Calculated properties

Q: What does WC give for the (111) surface plane of cubic intermetallic Pt₃Hg (Pm3̄m) (film thickness 11.5 Å)?
A: The electronic density of states near the Fermi level (within about 0.2 eV) is 1.025 states/eV per atom.

Task: estimate the DFT-PBEsol result for the (112̄0) surface plane of hexagonal intermetallic FeCo₅ (P6̄m2) (film thickness 7.4 Å).
Answer: electronic density of states near the Fermi level (within about 0.2 eV) 0.939 states/eV per atom and highest spin moment of any atom 2.844 Bohr magnetons

Q: What does DFT-PBEsol give for the (100) surface plane of orthorhombic ordered Hf₀.₅Zr₀.₅Si (Pmn2₁) (film thickness 5.6 Å) (remark: doubtful)?
A: The electronic density of states near the Fermi level (within about 0.2 eV) is 0.384 states/eV per atom.

Task: estimate the DFT-PBE result for the (010) surface plane of orthorhombic zirconium platinum germanide (ZrPtGe₂) (Pmn2₁) (film thickness 6.2 Å).
Answer: electronic density of states near the Fermi level (within about 0.2 eV) 0.583 states/eV per atom